Crystal; Space group; System; Functional; Remark; Result
Re segregated at the Σ3 (111)[1-10] symmetric tilt grain boundary in fcc Cu; -; Γ = 1/0.66 atoms/nm²; RPBE; only its sign in r2SCAN was checked against measurements; free-surface minus interface segregation energy per solute atom (Rice-Wang, negative = embrittling), with the most stable site on either fracture surface 0.10 eV
bare Si0.75Ge0.25(001)-2×1; -; band of the Si-H stretch of SiH bonded to Ge and two Si (one mode per cell) at the reacting site after the step GeH4(g) → GeH3* + H* (at the two atoms of one dimer (bare Si and bare Si)), slab model with a cell area of 2.4 nm²; rev-vdW-DF2; "not checked against measurements; the product may have lower forms"; infrared intensity per cell for polarization perpendicular to the surface 14 km/mol
amorphous indium gallium zinc oxide with an atomic ratio of In:Ga:Zn = 2:3:1; -; O atom (bonded to 1 In and 2 Ga at 1.83 to 2.00 Å), undefected host, quenched structure no. 4; r²SCAN with semicore states; "such values missed their lab check; a learned potential made the glass"; ¹⁷O QCC (C_Q) 6.08 MHz
Al migration along the Σ5 (310)[001] symmetric tilt grain boundary in fcc Rh; -; -; RPBE; the same calculation in r2SCAN missed its lab check; Q along [1-30] (formation + migration) 2.03 eV
Sb_6/1T-HfS2 (monolayer); -; unreacted adsorbed state; r²SCAN+rVV10; "this method missed its lab check; the flat form isn't level"; E(heaped or upright) − E(flat-lying) -1.90 eV
a-HfO2 with an areal fluorine density of 6.7×10¹⁴ cm⁻²; -; ligand transfer F* + B(CH3)3 → CH3* + BF(CH3)2, which hands CH3 to a top Hf atom (originally bonded to 5 F and 1 O), in-plane supercell area: 1.19 nm2; HSE06-D3(BJ)//r²SCAN+rVV10; "not checked against measurements; one patch of a glass that a learned potential made; the surface is metastable, as it has a lower form"; "energy of adsorption before the reaction step (negative if bound) -0.69 eV; reaction energy from the separated reactants to the separated products 0.65 eV; reaction energy from the separated reactants to the adsorbed products, before desorption 0.20 eV; energy to desorb the gaseous product 0.45 eV"
amorphous In-Zn oxide (In:Zn = 1:5); -; In atom (bonded to 6 O at 2.15 to 2.30 Å), defect-free, quenched sample 6; r²SCAN with semicore states; "such values missed their lab check, which had only other elements; a learned potential made the glass"; nuclear quadrupole interaction constant C_Q(¹¹⁵In) 159 MHz
bixbyite indium oxide; -; Zn_In–N_O, lowest formation energy configuration for each q; r2SCAN meta-GGA; not checked against measurements; "charge-state +4 relaxation volume, Fermi level pinned to the valence band edge 16.5 Å³; relaxation volume (charge state +4, electron reservoir at the CBM) 38.2 Å³; minimum dE_f/dε over defect orientations for biaxial tensile strain in the (001) plane, q = +4, E_F at the VBM -199 meV/%; largest (most positive) strain derivative of the formation energy among defect orientations, (001) biaxial tension, charge state +4, Fermi level at the valence band maximum -125 meV/%; strain sensitivity of the defect formation energy under [110] uniaxial tensile stress, signed minimum over orientations (q = +4, Fermi level at VBM) -87 meV/%; maximum strain derivative of the defect formation energy over orientations, uniaxial tension along [110], charge state +4, Fermi level at the VBM -19 meV/%"
surface step H2* → 2 H* over mixed Al/Ni-terminated NiAl(110) carrying 4.3 N(CH3)2 per nm²; -; periodic surface cell of 0.94 square nanometres; harmonic transition-state theory on rev-vdW-DF2; "this method missed its lab check on clean surfaces' barriers; the barrier may be far too high, as the path may not begin at the reactant's lowest pose; any barrier to entering the layer is left out"; log10 of the reactive uptake coefficient at 300 °C, excluding site blocking by the layer -3.7
Zn 5-mer on Si(111) with a complete CH3 termination of one CH3 on every top Si atom; -; most stable structure located, not reacted with the substrate; r²SCAN+rVV10; this method missed its lab check; "cluster binding energy per atom vs. separated adatoms on the surface (positive = bound) 0.33 eV; single-atom removal energy, referenced to an isolated adatom on the surface 0.33 eV; energy per metal atom referenced to the bulk phase of the metal 1.25 eV; E_b/n relative to isolated gas-phase atoms (positive = bound) 0.44 eV; dissociation energy into adsorbed 3-atom and 2-atom clusters 0.99 eV"
beta-gallium oxide; C2/m; P_O defect, at the O site with 4 Ga neighbors (average distance 2.01 Å), spin moment 1 μB in the +4 charge state and 0 μB in the +3 charge state; HSE06 hybrid DFT; "it has rearranged away from the named sites; one charge is never the lowest (negative U); the same atoms are lower as another defect; an unsure charge correction; such values missed their lab check"; "relaxation energy in charge state +4, from the equilibrium geometry of charge state +3 1.31 eV; relaxation energy in charge state +3, from the equilibrium geometry of charge state +4 1.89 eV"
the gas-phase oxidative addition RuCl2(CO)2 + SiH2Cl2 → Ru(SiH2Cl)Cl3(CO)2; -; -; ωB97X-D3(BJ) (ωB97X-V for some structures); -; "ΔS_act at 298 K and 1 bar (triplet PES, separated reactants as reference) -158.3 J/(mol K); ZPE term in the triplet-channel enthalpy barrier referenced to infinitely separated reactants -1.2 kJ mol⁻¹"
amorphous Al2O3 between TiN(001) electrodes; -; "Al atom (bonded to 5 O at 1.82 to 2.11 Å and 1 N at 2.00 Å; bonded to the added O; 2.0 Å into the amorphous Al2O3 from the electrode's outer plane) at interstitial O (1.9 Å into the amorphous Al2O3 from the electrode's outer plane) in a stack"; LAK ΔSCF on r²SCAN geometries; "atoms' shifts narrowly missed their lab check; one small model of the interface; the stack has a lower, rebuilt form; includes a wider rearrangement of the stack; the shift's zero is unsure by a few tenths of an eV; the frozen core made Al's shifts 12% off in test molecules"; ΔBE(Al 2p) vs. the defect-free a-Al2O3 average at 3–5.5 Å from the metal -0.76 eV
gas-phase protolysis of the niobium complex Nb(N(CH3)2)5 by N2H4 to give Nb(N(CH3)2)4(NH2NH) + HN(CH3)2; -; -; PBE0-D3(BJ)//ωB97X-D3(BJ); the same calculation in ωB97M-V missed its lab check on transition metals' reaction enthalpies; ΔH_rxn at 298 K -20.5 kJ mol⁻¹
AlH(CH3)2 adsorbed at 7.3 Br nm⁻² precoverage on the Al-terminated γ-TiAl(110) surface; -; periodic surface cell of 1.37 square nanometres; rev-vdW-DF2; "the layer has a lower arrangement that the search missed; may include a further rebuilding of the surface; a rough estimate, and no saddle"; E_barrier for adlayer penetration, from the gas phase 0.16 eV
vacant Si site near the interface of Al2O3 on 4H-SiC(0001); -; Al2O3/4H-SiC(0001) (Si-face), interface 1, depth 0.8 Å in the 4H-SiC, coordinated by 3 C + 1 O; HSE06 hybrid DFT; "one site in one model; the defect moves or rebonds away from this site; includes a wider rearrangement of the stack; not converged with the cell's size; this method missed its lab check"; effective correlation energy U (negative for negative-U behavior), charge state -3 0.63 eV
zircon-type hafnium silicate; -; Fe_Hf defect, lowest formation energy configuration for each q; DD-r²SCAN; "the spin is unsure; the supercell may bias an open shell's anisotropy; not checked against measurements"; "dE_f/dε for biaxial strain in the (001) plane, tension positive, q = 0 100 meV/%; lowest slope of formation energy vs. tensile strain among defect orientations, uniaxial stress along [100], charge 0 28 meV/%; highest slope of formation energy vs. tensile strain among defect orientations, uniaxial stress along [100], charge 0 67 meV/%"
AbC/CbA-stacked SnSSe over ZrS2 (Se, Sn and S planes from the bottom up); -; stacking order: bottom → top, anions: uppercase, in-plane lattices: strained to match; r²SCAN+rVV10; not checked against measurements; "E − E(AbC AcB) 71.94 meV per unit cell; spacing of the atomic planes bounding the van der Waals gap 3.685 Å; electrostatic potential of the top vacuum region relative to the bottom one -216.3 mV"
3-layer stack of α-In2Se3-type In2S3 (fourfold side down) in AbBcA BcCaB CaAbC stacking; -; anion positions in capital letters, lowest atomic plane first; rev-vdW-DF2; not checked against measurements; lattice constant (fixed at the monolayer value) 3.891 Å
pristine Au(111); -; ordered monolayer of the carboxylic acid C12H25NO2 (R-COOH → RCOO* + ½ H2, R = 11-aminoundecyl), grafting density 3.92 molecules/nm², 2 per simulation cell; BEEF-vdW on rev-vdW-DF2 geometries; "this kind of calculation missed its lab check; such changes were mostly too negative; without the herringbone reconstruction"; work function difference (coated minus uncoated) -0.18 eV
HZO; Pc; Sr_Hf–N_O, polar orthorhombic phase, Hf and Zr in alternate (001) planes, charge +2, spin 1/2, on the O site with 2 Hf and 1 Zr at a mean 2.11 Å, about C1 symmetry, nucleus: Hf with 7 O at 2.01 to 2.35 Å and 1 N at 2.65 Å, 2.65 Å from the atom with the most spin; PBEsol on HSE06 geometries; -; atomic spin population (Voronoi partitioning) 0.003 electrons
GaAl3P4; P-43m; Ba_Ga defect, chemically ordered alloy, elemental reservoirs (Δμ_i = 0 for all species); rev-vdW-DF2 with HSE06 band edges; "not converged with the cell's size; not checked against measurements"; "energy of defect formation with the Fermi level at the gap centre 2.00 eV; most stable charge state with the Fermi level at midgap -1 e"
fluorinated α-Al2O3(0001) (5.1 nm⁻² terminal F, 5.1 nm⁻² bridging F); -; etch step *AlF2 + HCl(g) → *AlF2-Cl + H (on 1 O) (HCl splitting its H-Cl bond), lateral cell size: 1.37 nm²; r²SCAN+rVV10; not checked against measurements; "ΔE‡ relative to the adsorbed reactants 0.70 eV; TS energy relative to isolated reactants 0.23 eV; reverse activation energy 0.58 eV; E_a,overall (largest value of later-state energy minus earlier-state energy) 0.70 eV"
gaseous V(NEtMe)4; -; name: tetrakis(ethylmethylamido)vanadium; G0W0@ωB97X-D3(BJ)//ωB97X-D3(BJ); not checked against measurements; "ionisation energy of occupied level 1, counted from the highest, degenerate levels grouped 7.2 eV; ionisation energy of occupied level 2, counted from the highest, degenerate levels grouped 7.6 eV; ionisation energy of occupied level 3, counted from the highest, degenerate levels grouped 7.8 eV; ionisation energy of occupied level 4, counted from the highest, degenerate levels grouped 8.1 eV; ionisation energy of occupied level 5, counted from the highest, degenerate levels grouped 8.9 eV; ionisation energy of occupied level 6, counted from the highest, degenerate levels grouped 10.6 eV"